formula & space group & functional & result \\
\hline
potassium magnesium antimonide KMg4Sb3 & R-3m, rhombohedral & r2SCAN & mean atomic volume 30 Å^3/atom \\
potassium silver iron bromide K2AgFeBr6 & P21/c, monoclinic & r2SCAN+rVV10 & total magnetic moment per atom 0.0 μB per atom \\
ruthenium arsenide RuAs2 & Fm-3m, cubic & r2SCAN & formation energy from the elements -0.1 eV/atom \\
SrCa2PN & Pnma, orthorhombic & r2SCAN & formation energy from the elements -1.2 eV/atom \\
potassium strontium bismuth selenide K3Sr2Bi3Se8 & R-3m, rhombohedral & r2SCAN+rVV10 & total magnetic moment per atom 0.0 μB per atom \\
cesium cobalt oxide Cs2Co2O5 & P1, triclinic & r2SCAN+U & maximum local magnetic moment 2.79 μ_B; saturation magnetisation μ_0M_s 0.00 T; magnetic energy difference ΔE = E_other − EFM (lowest-energy other order) -403 meV per magnetic atom \\
CrSbF8 & Cmcm, orthorhombic & r2SCAN+U & formation energy from the elements -2.7 eV/atom \\
Ba2LaInSe5 & Cmc21 & r2SCAN & theoretical density 5.38 g/cm³; energy above the convex hull of competing phases 0 meV/atom; atomisation energy per atom 4.51 eV/atom \\